Computed values

Compound	Space group	Case	Theory	Calculated band gap [eV]	experiment
Sr4Se3S	Pm-3m	-	DFT-PBEsol	2.18	-
zincblende magnesium selenide	-	(110) face, 8.4 Å slab	rSCAN	3.36	bulk MgSe (zincblende, F-43m): band gap 4.0 eV
InBNP	#160	(11$\bar{2}$0) face, 5.1 Å slab	DFT-HSE06	0.64	-
Ga3PAs2	I-4m2	(100) surface, 4.0 Å film	DFT-PBEsol	1.48	-